1. hexagonal lanthanum(III) oxide, complex formed by an Y-on-La substitution and a Ge-on-La substitution, charge +1, atom: Ge with 4 O at 1.76 to 1.81 Å, part of the defect: PBEsol ΔSCF on r2SCAN geometries (remark: such values missed their lab check) ΔEB(Ge 2p) relative to Ge_La (q = +1) -0.06 eV
2. diamond-cubic Ge (Fd-3m), Bi on Ge's site next to interstitial H, at the measured lattice, charge 0, atom: Ge with 1 H at 1.59 Å, 3 Ge at 2.42 Å and 1 Bi at 3.02 Å, 1.6 Å from the defect: r2SCAN ΔSCF (remark: such values missed their lab check; one k-point can split like atoms by about 0.3 eV) Ge 2p core-level binding energy shift from the defect-free crystal -0.18 eV, initial-state contribution to the Ge 2p core-level shift relative to the perfect crystal -0.22 eV, final-state term of the Ge 2p CLS (referenced to the defect-free bulk) 0.04 eV
3. 2H-aluminum nitride, complex formed by a Hf-on-Al substitution and a Ge-on-Al substitution, charge -2, atom: Ge with 3 N at 2.01 to 2.14 Å and 1 Hf at 2.47 Å, part of the defect: r2SCAN ΔSCF (remark: such values missed their lab check) ΔEB(Ge 2p) relative to Ge_Al (q = +1) -3.76 eV, initial-state component of the Ge 2p XPS chemical shift, referenced to germanium substituting for aluminum in the +1 charge state -3.21 eV, final-state contribution to the Ge 2p core-level shift relative to Ge on the Al site in charge state +1 -0.55 eV
4. monoclinic zirconium oxide (P21/c, no. 14), complex formed by a Ge-on-Zr substitution and a Ga-on-Zr substitution, charge -3, atom: Ge with 3 O at 1.94 to 2.02 Å, part of the defect: PBEsol ΔSCF on r2SCAN geometries (remark: such values missed their lab check) ΔEB(Ge 2p) relative to Ge_Zr (q = 0) -2.04 eV
5. SiO2/Si0.75Ge0.25(001) system with the in-plane lattice parameter fixed to that of Si, Ge atom (bonded to 4 Si at 2.39 to 2.53 Å; 2.3 Å from the defect's centre; 0.5 Å into the Si0.75Ge0.25 from the interface) at a Ge vacancy (charge 0; 2.1 Å into the Si0.75Ge0.25 from the interface) in a stack: HSE06 ΔSCF (remark: atoms' shifts narrowly missed their lab check; one small model of the interface; the alloy is an ordered stand-in) Ge 2p core-level shift (CLS) from the mean binding energy inside the Si0.75Ge0.25 in the absence of the defect -0.06 eV
6. Si0.5Ge0.5 biaxially strained to match the underlying Si(001) substrate, Ge atom (bonded to 1 Si at 2.41 Å and 2 Ge at 2.45 to 2.52 Å; 2.1 Å from the defect's centre; 6.2 Å into the Si0.5Ge0.5 from the interface) at a Si vacancy (charge -1; spin moment 1 μB; 4.9 Å into the Si0.5Ge0.5 from the interface) in a stack: PBEsol ΔSCF on HSE06 geometries (remark: atoms' shifts narrowly missed their lab check; one small model of the interface; the mean of any spin-split line) Ge 2p core-level shift (CLS) referenced to the same atom in the defect-free cell -0.66 eV
7. nitrided GeO2/Ge(001), Ge atom (bonded to 3 Ge at 2.53 to 2.64 Å; 0.0 Å from the defect's centre; 0.5 Å into the Ge from the interface) at a Ge dangling bond (backed by three Ge) (charge -1; 0.5 Å into the Ge from the interface) in a stack: HSE06 ΔSCF (remark: atoms' shifts narrowly missed their lab check; one small model of the interface) Ge 2p core-level shift (CLS) referenced to the same atom in the defect-free cell -0.98 eV
8. SiO2 on strain-relaxed Si0.25Ge0.75(001), Ge atom (bonded to 2 Si at 2.42 to 2.48 Å and 1 Ge at 2.51 Å; 0.0 Å from the defect's centre; 0.9 Å into the Si0.25Ge0.75 from the interface) at a Ge dangling bond (backed by two Si and one Ge) (charge -1; 0.9 Å into the Si0.25Ge0.75 from the interface) in a stack: HSE06 ΔSCF (remark: atoms' shifts narrowly missed their lab check; one small model of the interface; the alloy is an ordered stand-in) Ge 2p core-level shift (CLS) from the mean binding energy inside the Si0.25Ge0.75 in the absence of the defect -1.44 eV